{"compound": "Ca4LaSbTe4", "space_group": "Immm", "method": "GGA-PBEsol", "volume [Å³ per atom]": 31.8}
{"compound": "EuIrGaSn", "space_group": "Amm2", "method": "r²SCAN", "largest atomic moment [μB]": 6.77, "magnetisation [T]": 0.93, "size of the spin polarisation at Fermi level [%]": 37, "lead of parallel spins over the best other order [meV per magnetic atom]": 9}